1. orthorhombic Cd3HgSeS3 (Ima2): DFT (PBEsol) hole effective mass m_h* harmonically averaged over directions 0.131 m₀, ΔE relative to the Amm2 configuration 2.875 meV/atom
2. VMo2PtTe8 (P2/m): r2SCAN+rVV10 DOS within ~0.4 eV of E_F 0.501 states/eV per atom, spin polarization ratio near the Fermi energy 16.26 %, maximum atom-resolved spin moment 1.874 μ_B
3. cubic NaCaPbNbO6 (F-43m): DD-RSH-CAM theoretical min. direct gap 4.686 eV
4. trigonal Ru4IrCo (P3m1), uniaxial strain ∥ [11-20]: -2.4%, transverse dimensions constant: DFT-LDA theoretical band gap E_g 0.0 eV
5. orthorhombic Zn4S2SeTe (Aem2): r2SCAN meta-GGA (remark: doubtful) hole effective mass m_h* harmonically averaged over directions 0.458 m₀
6. CsTlF2 (Amm2): HSE06 hybrid DFT cell volume per atom 27 A^3/atom
7. orthorhombic Ti5In (Cmmm), +0.75% uniaxial deformation along [010]: DFT (PBEsol) cell volume per atom 17 A^3/atom
8. rhombohedral ordered In0.6Al0.4As (R3m): WC (remark: doubtful: it includes the strain energy of another functional's geometry) formation energy -0.3 eV/atom
9. Lu2S3 (R-3m): MS2 energy at which optical absorption first reaches 10 per micrometre 3.240 eV, reflectivity at 589 nm 20.30 %, n at 589 nm 2.640, optical constant k at λ = 589 nm 0.000, n at 193 nm 2.179, optical constant k at λ = 193 nm 1.579
10. VCu3 (P63/mmc), on the lattice of VPd3: r2SCAN meta-GGA transverse acoustic velocity v_T in polycrystalline form 2.018 km/s, Debye temperature Θ_D from the average sound velocity 275.4 K
11. Ni5CuGa4 (P4/mmm), -0.8% biaxial strain in the (001) plane: r2SCAN meta-GGA DOS within ~0.2 eV of E_F 0.453 states/eV per atom, mean in-plane stress (negative in compression) -0.601 GPa
12. orthorhombic B4PAsSb2 (Amm2): vdW-DF2 hole effective mass m_h* harmonically averaged over directions 0.238 m₀